| compound | case | functional | remark | ¹⁷O QCC (C_Q) [MHz] | EFG asymmetry parameter η |
|---|---|---|---|---|---|
| amorphous InGaZnO4 | O atom (neighbours Zn at 1.95 Å (which has 5 O), Zn at 2.00 Å (4 O), In at 2.05 Å (6 O); 3.69 Å from the defect) at an O vacancy holding one H (charge -1; as H on metal; the missing O was bonded to 1 In and 2 Zn; nearest metals Zn at 1.9 Å, In at 2.2 Å, Zn at 2.4 Å, Ga at 3.0 Å and Zn at 3.5 Å) | DFT (r2SCAN) | such values missed their lab check; a learned potential made the glass; metals trap two of the electrons, and in HSE06 such forms are almost never as stable as charge +1 | 4.47 | 0.46 |